Calculated properties

DD-r2SCANH predicts that O (Cmcm) (at 1.5 GPa) has a computed min. direct gap of 2.109 eV.
PBE0-1/3+SOC predicts that Pt2Ge2TeS (P21, no. 4) (at 5 GPa) has a computed min. direct gap of 2.191 eV.